| compound | space group | case | theory | remark | ¹¹B Fermi contact term A_iso [MHz] | b(¹¹B) (A∥ = a + 2b) [MHz] |
|---|---|---|---|---|---|---|
| h-boron nitride | P6₃/mmc, hexagonal | boron-site aluminum (Al_B), at the measured lattice, charge -1, spin 1/2, about Cs symmetry, nucleus: B with 3 N at 1.44 to 1.45 Å, 2.53 Å from the atom with the most spin, mean of 2 alike | HSE | this charge is never the stable one; in a test radical the isotropic part was over 25% off the all-electron value | -0.69 | 1.43 |